Simulation summary

Within mBEEF, KCoTe2 in No. 160 is found to have a computed minimum direct band gap of 1.080 eV.
CrSi2 in P6422 was studied in HSE06, where its computed minimum direct band gap equals 1.621 eV. When CrSi2 (P6422) is measured, the smallest direct gap is 0.67 eV (optical absorption).
BaBiO2I in I4mm (+6.75% shear strain between [100] and [001]) was studied in AM05, where its computed minimum direct band gap equals 2.235 eV.
Within PBEsol0, ordered PbS0.75Te0.25 in No. 38 is found to have a computed minimum direct band gap of 1.546 eV.
ordered Mg0.2Cd0.8O in No. 82 was studied in B3LYP, where its computed minimum direct band gap equals 1.985 eV.
CuGa3As2Se2 in P-4m2 (at 1.5 GPa) was studied in OFR2, where its computed minimum direct band gap equals 0.220 eV.
Within HSE06, LiTiNO in No. 187 is found to have a computed minimum direct band gap of 1.705 eV.
Cd3PBrI2 in No. 6 (uniaxial strain ε = +1.5% along [010]) was studied in r²SCAN, where its computed minimum direct band gap equals 1.798 eV.